Relaxed structures from a DFT study of the aqueous cleavage of the Sn-O bond of Sn(OH)3-OSn(OH)3 (a cluster model of SnO2) by F⁻; no further explicit waters

They can include metastable forms and fragments. Learned potentials proposed many of the starting structures.

An intermediate (1 F, 6 H, 7 O and 2 Sn atoms, charge -1, singlet), relaxed in B3LYP-D4 in a continuum of water:
16
pbc="F F F"
O 2.284 -0.217 1.197
Sn 1.524 1.231 0.219
O 2.24 1.964 -1.489
O 1.042 2.995 1.007
O -0.31 0.438 -0.348
Sn -1.198 -1.524 0.075
O -1.276 -1.893 -1.886
O -2.753 -0.607 0.927
O 0.37 -2.075 1.142
F -2.104 -3.289 0.414
H -0.866 1.02 -0.895
H 2.602 1.264 -2.057
H 0.777 2.91 1.938
H -0.834 -1.186 -2.383
H -2.603 0.352 0.968
H 1.104 -1.383 1.17

The reactants' complex (1 F, 6 H, 7 O and 2 Sn atoms, charge -1, singlet), relaxed in B3LYP-D4 in a continuum of water:
16
pbc="F F F"
O 0.447 0.936 3.382
Sn -0.401 0.592 1.62
O -1.12 2.353 1.04
O -1.736 -0.838 1.778
O 1.036 0.221 0.322
Sn 1.019 -0.174 -1.615
O 1.32 1.473 -2.68
O -0.6 -1.118 -2.2
O 2.719 -1.106 -2.036
F -1.852 -2.212 -0.318
H 0.608 0.109 3.867
H -1.899 2.613 1.561
H -1.783 -1.395 0.92
H 0.568 2.085 -2.611
H -1.092 -1.56 -1.42
H 2.766 -1.978 -1.61
